Simulation summary

Formula  Case  Theory  Remark  Thickness-extensional coupling factor squared, k_t² [%]
wz-ZnO:Li,Al with 25% Li and 25% Al as percentages of all cation sites  unstressed, disorder represented by a single Zn24Li12Al12O48 quasirandom cell  DFT (r2SCAN)  not checked against measurements  10.4
wurtzite Al0.75Sc0.25N with Si on 12.5% of the cation sites and compensating vacancies on 4.17% of the cation sites  stress-free, one quasi-random Al28Sc12Si6N48 cell  hybrid DFT (HSE06)  the same calculation in r2SCAN+rVV10 missed its lab check  15.3
wurtzite GaN with In on 8.33% of the cation sites  (0001) film at +3% biaxial strain, one quasi-random Ga44In4N48 cell  r²SCAN+rVV10  not checked against measurements  4.4
wurtzite-type GaN with scandium substituted on 25% of the cation sites  unstressed, disorder represented by a single Ga36Sc12N48 quasirandom cell  DFT-LDA  not checked against measurements  7.5
wurtzite-type Al0.67Sc0.33N with lanthanum substituted on 16.7% of the cation sites  (0001) film, biaxial strain ε = -3%, one quasi-random cation arrangement in an Al24Sc16La8N48 cell  DFT (PBEsol)  the same calculation in r2SCAN+rVV10 missed its lab check  8.7
wurtzite GaN with Zr on 12.5% of the cation sites and compensating vacancies on 4.17% of the cation sites  stress-free, one quasi-random Ga40Zr6N48 cell  r²SCAN+rVV10  not checked against measurements  6.2
Si-doped wurtzite GaN with Si on 6.25% of cation sites and charge-compensating vacancies on 2.08% of cation sites  unstressed, disorder represented by a single Ga44Si3N48 quasirandom cell  r²SCAN+rVV10  not checked against measurements  1.8
wurtzite-type GaN with scandium substituted on 50% of the cation sites  (0001) film, biaxial strain ε = +1%, one quasi-random cation arrangement in a Ga24Sc24N48 cell  r²SCAN+rVV10  not checked against measurements  34.5
wurtzite AlN with In on 16.7% of the cation sites  stress-free, one quasi-random Al40In8N48 cell  hybrid DFT (HSE06)  the same calculation in r2SCAN+rVV10 missed its lab check  5.7
wurtzite GaN with Mg on 4.17% of the cation sites and Sn on 4.17% of the cation sites  stress-free, one quasi-random Ga44Mg2Sn2N48 cell  DFT-LDA  not checked against measurements  2.1
wz-AlN:Sr,Zr with 4.17% Sr and 4.17% Zr as percentages of all cation sites  unstressed, disorder represented by a single Al44Sr2Zr2N48 quasirandom cell  DFT-LDA  the same calculation in r2SCAN+rVV10 missed its lab check  9.5
wurtzite AlN with Sc on 16.7% of the cation sites  (0001) film at -3% biaxial strain, one quasi-random Al40Sc8N48 cell  DFT (r2SCAN)  the same calculation in r2SCAN+rVV10 missed its lab check  4.0